Calculated properties

With HSE06, we obtain for CaCuSb (space group P63/mmc, hexagonal) (remark: without LO-TO splitting) a top optical phonon of 226 cm⁻¹.